Simulation summary

L12 PtPd₃ was studied in DFT (PBEsol), where its average volume per atom equals 14.7 Å^3/atom. Within DFT (PBE), tantalum pentoxide (010) (No. 65) (13.0 Å film) is found to have an ionization potential (IP) of 5.54 eV.